PBE run on Zn2MgS2Se in #156, (0001) biaxial strain, ε∥ = +3%, ε⊥ = 0 (remark: without LO-TO splitting) finished: highest phonon wavenumber at q = 0 (without LO–TO splitting) = 322 cm^-1
PBEsol run on MnLiAs in #129, uniaxial strain ∥ [110]: +1% finished: calculated band gap = 0.00 eV